AcN7P2Si2 (Pmn21) by DFT (r2SCAN) -> decomposition energy (negative if stable) -64 meV/atom
F4IRb (I4/mcm) by r2SCAN+rVV10 -> formation energy per atom -2.08 eV atom⁻¹
calcite-type AlBO3, gap: HSE06, wavelength: 193, thickness: 500 by r2SCAN with independent particles and HSE06's gap, at 193 nm -> refractive index n at 193 nm (below the direct band gap) 1.85, birefringence at 193 nm (if below the direct band gap) 0.091
ZrO2: monoclinic ZrO2 with 2 N and 3 H added, in charge state +1, structure 80b3bc by PBEsol -> energy relative to the initial configuration 0.04 eV
Na2ThAs2 (Pnma) by DFT (r2SCAN) -> net magnetic moment μ 0.00 μB per atom
B6Hf2Mo (P6/mmm) by DFT (PBEsol) -> D_calc 10.23 g/cm3, total DOS at the Fermi energy 0.44 per eV per atom
Ni3Al containing 4.5% lithium in place of aluminum by PBE -> slip-plane APB energy 114 mJ/m², APB energy on the cross-slip plane 53 mJ/m², solute-induced change in lattice parameter -0.177 %
ClEuGd2O4 (I-4m2) by DFT (r2SCAN) -> cell volume per atom 18.4 A^3/atom